Calculated properties

Sr2Cu2ZnO2S2 (I4/mmm), (100) surface, 6.0 Å film | HSE06 | ionization energy 4.46 eV
monoclinic HfO2 (P21/c), (110) surface, 10.8 Å film | TM | ionization energy 5.90 eV
NaBi3O4Br2 (Amm2), (110) surface, 7.8 Å film | r2SCAN | ionization energy 5.64 eV
Tl2ZrBr6 (No. 148), freestanding sheet, 1-layer-thick film | mTASK | ionization energy 7.17 eV
AgNO3(001) (No. 18), thickness t = 15.3 Å | r2SCAN+SOC | ionization energy 6.67 eV
BaSrSi(100) (No. 62), thickness t = 4.2 Å | r2SCAN+SOC | ionization energy 2.24 eV
TlCdBr3(010) (No. 62), thickness t = 4.1 Å | HISS | ionization energy 7.61 eV
Mg2SeTe(11-20) (No. 166), thickness t = 12.1 Å | HISS | ionization energy 5.53 eV